{"compound": "amorphous InGaZnO4 (cooled at 270 K/ps)", "system": "O atom (bonded to 2 In, 1 Ga and 1 Zn; 3.42 Å from the defect) at an O vacancy (charge +2; the missing O was bonded to 3 In; nearest metals In at 2.3 Å, In at 2.5 Å, In at 2.7 Å, In at 3.2 Å and Ga at 3.5 Å)", "method": "LAK on r2SCAN geometries", "remark": "such values missed their lab check; a learned potential made the glass", "quadrupole coupling C_Q of ¹⁷O [MHz]": -2.06}